DFT results

hexagonal ZrSiC$_{2}$ [P6$_{3}$mc, No. 186] | DFT-LDA | calculated minimum direct band gap: 0.845 eV
monoclinic NO$_{2}$, P = 4 GPa | DD-RSH-CAM | calculated minimum direct band gap: 6.612 eV
monoclinic ScO$_{2}$ [C2/m, No. 12] | MS0 | calculated minimum direct band gap: 4.390 eV
orthorhombic CsRbLi$_{2}$Zn$_{2}$O$_{4}$ [C222, No. 21], +2% strain applied along the [001] axis | TASK | calculated minimum direct band gap: 4.191 eV